Simulation summary

- SrFeBi2O6 (space group R3), +3% uniaxial strain along [0001], other dimensions held: HSE06 hybrid DFT computed VBM–CBM gap 0.31 eV
- SnSe, sheet, +6% biaxial strain in its plane: PBE0@PBE computed lowest direct bandgap 2.171 eV
- cubic cesium lead trichloride: DFT (PBEsol) computed VBM–CBM gap 1.84 eV
- CuAgTlAlS4 (space group I-4): HSE06 hybrid DFT CBM effective mass 0.19 mₑ
- B1 sodium fluoride: DFT (PBEsol) lattice parameter a 4.628 Å, D_calc 2.813 g cm⁻³, nearest-neighbor distance averaged over all atoms 2.314 Å, smallest first-neighbour distance of fluorine 2.314 Å, longest F–neighbour distance in the first coordination sphere 2.314 Å [observed: a = 4.62 Å (298 K, x-ray diffraction), density 2.79 g/cm³ (villiaumite, cubic)]
- Mn6Te5S (space group R32): SevenNet-0 (machine-learned potential) (remark: not the ground state) elastic stiffness c44 19.69 GPa, isotropic Poisson ratio (VRH) 0.290, polycrystalline longitudinal elastic wave velocity vl 3.302 km s⁻¹, transverse sound velocity vt of the polycrystalline aggregate 1.797 km s⁻¹, Debye temperature from elastic wave velocities 213.2 K
- AgCeCu2 intermetallic (space group P63/mmc): r2SCAN meta-GGA magnetization M 0.22 μ_B/atom
- BaSrCaFeO6 (space group P42/mmc): SOGGA (remark: doubtful: it includes the strain energy of another functional's geometry) E_form -2.18 eV atom⁻¹